DFT results

r2SCAN gives F at the Σ11 (113)[1-10] symmetric tilt grain boundary in fcc Al (one solute atom per 0.93 nm²) (remark: only its sign was checked against measurements) a Rice-Wang change in cleavage work per impurity atom (negative when embrittling), impurity left in place on cleavage of -1.05 eV and a W_sep(segregated) − W_sep(clean), as-cleaved solute position of -0.18 J m⁻².
r2SCAN gives Sn at the coincidence interface of Ir(111) with β-Si3N4(0001) (one solute atom per 1.60 nm², matched at 25:3 surface cells, rotated by 30°, Si3N4 strained by 3.2% and 3.2%) (remark: this method missed its lab check; an idealized interface, with no sites tried inside the Si3N4; the fracture surfaces are metastable) a free-surface minus interface segregation energy per solute atom (Rice-Wang, negative = embrittling), with the solute on the Ir fracture surface of -0.60 eV and a change in ideal work of separation per area, solute remaining on the Ir surface of -0.06 J m⁻².
RPBE predicts that the Cu_Si substitutional defect at the (103) symmetric [010]-tilt grain boundary in C11b WSi2 (1 solute atom per 1.00 nm²) (remark: not checked against measurements) has a change in Griffith work of interfacial separation per solute atom (Rice-Wang, negative if embrittling), solute at the energetically preferred site on either fracture surface of 0.76 eV.
r2SCAN gives Ge at the Σ13 (320)[001] symmetric tilt grain boundary in fcc Cu (one solute atom per 0.69 nm²) (remark: only its sign was checked against measurements) a Rice-Wang change in cleavage work per impurity atom (negative when embrittling), impurity left in place on cleavage of -0.62 eV and a W_sep(segregated) − W_sep(clean), as-cleaved solute position of -0.14 J m⁻².